{"formula": "bare silicon (001) wafer surface, 2×1 reconstructed", "case": "reaction AsH3(g) → AsH2* + H* (dissociative adsorption) at the two atoms of one dimer (bare Si and bare Si), lateral cell area of 2.36 nm²", "xc": "transition-state theory on HSE06-D3(BJ)//r2SCAN+rVV10", "remark": "r2SCAN+rVV10 missed its lab check on barriers", "log10 of the rate coefficient in s⁻¹ for crossing the barrier out of the adsorbed state at 400 °C": 8.3, "log10 of the rate coefficient in s⁻¹ for crossing the barrier out of the adsorbed state at 600 °C": 9.3, "log10 of the rate coefficient in s⁻¹ for crossing the barrier out of the adsorbed state at 800 °C": 10.0, "log10 of the rate coefficient in s⁻¹ for crossing the barrier out of the adsorbed state at 1000 °C": 10.4}
{"formula": "a 3-layer stack of InSe in AbbA CaaC AbbA stacking", "case": "sites lettered from the bottom, anions in capitals", "xc": "DFT-LDA", "remark": "not checked against measurements", "unit-cell parameter frozen at the single-layer value [Å]": 3.951, "change in electrostatic potential from the bottom vacuum to the top vacuum [mV]": 0.0, "out-of-plane dipole moment per unit area P_2D (positive upward) [pC/m]": 0.000}
{"formula": "atomic Br adsorbed on N-terminated ε-TaN(10-11)", "xc": "RPBE//rev-vdW-DF2", "remark": "the same calculation in rev-vdW-DF2 missed its lab check on binding energies", "Gibbs adsorption energy within the harmonic approximation at 200 °C and 10 Pa [eV]": -2.76, "Gibbs adsorption energy within the harmonic approximation at 300 °C and 10 Pa [eV]": -2.56, "Gibbs adsorption energy within the harmonic approximation at 400 °C and 10 Pa [eV]": -2.36}
{"formula": "densified glassy SiO2", "case": "one NH3 molecule, at one supercell's bottleneck, ringed by 8 Si and 8 O atoms and centred 1.9 Å from the nearest atom of the empty host, with a closest H–O contact of 1.99 Å", "xc": "PBE0-D3(BJ) on r2SCAN+rVV10 geometries", "remark": "not checked against measurements; the glass is a bond-switching model", "overall permeation barrier along the optimal minimum-energy path (MEP) through the glass, referenced to the isolated gas species [eV]": 0.85, "diffusion barrier (highest point on the lowest-barrier path through the glass, relative to the lowest-energy site) [eV]": 1.40}
{"formula": "an adlayer of CN on Al/Rh-terminated RhAl(110)", "case": "1.01 nm² cell", "xc": "r2SCAN+rVV10//rev-vdW-DF2", "remark": "not checked against measurements; at best metastable in rev-vdW-DF2; lies above a mixture of thinner and denser layers in rev-vdW-DF2; may be far too high, as forms that rebuild the surface were set aside", "adlayer formation energy per adsorbate at 12.9 nm⁻², from CH4(g), NH3(g) and H2(g) [eV]": 3.77}
{"formula": "reaction Ni(Cp)* → Ni(cyclo[CCHCHCHCH])* + H* on Al/Ni-terminated NiAl(110) precovered with 3.2 I per nm²", "case": "lateral cell area: 0.94 nm²", "xc": "harmonic transition-state theory on optB88-vdW//rev-vdW-DF2", "remark": "the same calculation in rev-vdW-DF2 missed its lab check on clean surfaces' barriers; the barrier may be too high, as the path starts above the reactants' lowest state", "base-10 logarithm of the forward reaction rate constant in s⁻¹ at 200 °C": -8.4, "base-10 logarithm of the forward reaction rate constant in s⁻¹ at 300 °C": -4.7, "base-10 logarithm of the forward reaction rate constant in s⁻¹ at 400 °C": -2.1, "log10 of the reverse rate coefficient in s⁻¹ per surface site at 300 °C, for unit coverages of the reacting species": 4.2}
{"formula": "stack of α-In2Se3 (fourfold side down), α-In2Se3 (fourfold side up) and α-In2Se3 (fourfold side down) (bottom to top) in AbBcA BcAaB AbBcA stacking", "case": "stacking order: bottom → top, anions: uppercase", "xc": "DFT-LDA", "remark": "not checked against measurements", "average electrostatic potential at the atoms of layer 2 relative to those of layer 1 (layers numbered from the bottom) [mV]": 2.7, "average electrostatic potential at the atoms of layer 3 relative to those of layer 2 (layers numbered from the bottom) [mV]": -30.6}
{"formula": "3C-SiC", "case": "Ta substituting for Si, μi = μi(pure element) for every species", "xc": "HSE06 hybrid DFT", "remark": "a hybrid suits this metal reservoir poorly; not checked against measurements", "defect formation energy at mid-gap [eV]": 2.08, "stable charge state q at midgap EF [e]": 1, "defect formation energy ΔHD,q (q = +1, EF = EV) [eV]": 0.96}
{"formula": "amorphous indium gallium zinc oxide with an atomic ratio of In:Ga:Zn = 4:1:1", "case": "In atom (bonded to 5 O; 2.76 Å from the defect) at interstitial H (charge +1; as a hydroxyl; nearest metals In at 2.3 Å, In at 2.6 Å, Zn at 2.6 Å, In at 2.6 Å and In at 2.8 Å)", "xc": "r2SCAN meta-GGA", "remark": "not checked against measurements; a learned potential made the glass; without the cell's charged background, about 0.2 eV higher per unit of positive charge; with the core hole its sign may differ", "initial-state indium 1s core-electron binding energy minus its mean value in the film without defects [eV]": -0.15, "In 1s binding energy shift in the initial-state approximation, relative to the same atom without the defect [eV]": 0.12}
{"formula": "amorphous InGaZnO4 with a low mass density of 4.75 g cm⁻³", "case": "O atom (bonded to 1 In and 2 Zn; 2.23 Å from the defect) at an O vacancy holding one H (charge -1; as H on metal; the missing O was bonded to 1 Ga and 3 Zn; nearest metals Ga at 1.7 Å, Zn at 1.8 Å, Zn at 2.1 Å, Ga at 3.7 Å and In at 3.7 Å)", "xc": "LAK on r2SCAN geometries", "remark": "such values missed their lab check; a learned potential made the glass; it may ionize in a larger cell; metals trap two of the electrons, and in HSE06 such forms are almost never as stable as charge +1", "¹⁷O C_Q [MHz]": -2.88}
{"formula": "rearranged configuration of F-bearing a-Al2O3 after HF adsorption at 7.2 molecules/nm²", "case": "removal of one surface atom as H2O(g), A = 1.11 nm² per surface cell", "xc": "HSE06//r2SCAN+rVV10", "remark": "not checked against measurements; a rebuilt layer, which a real surface needn't reach; an upper bound; one patch of a glass that a learned potential made", "ΔE_removal at the most favorable site found, with any ligands drawn from the surface [eV]": 1.00}
{"formula": "wurtzite GaN with substitutional Be (8.33% of cations) and substitutional O (8.33% of anions)", "case": "zero external stress, single Ga44Be4N44O4 SQS cell, concerted ferroelectric switching via layered hexagonal geometry", "xc": "DFT (PBEsol)", "remark": "not checked against measurements", "energy barrier to polarisation reversal, ΔEb [meV per formula unit]": 416.5, "E_reversed − E_initial (dopants fixed in place) [meV per formula unit]": 1.9, "spontaneous polarization Ps (half the switched charge along c) [μC/cm²]": 132.4}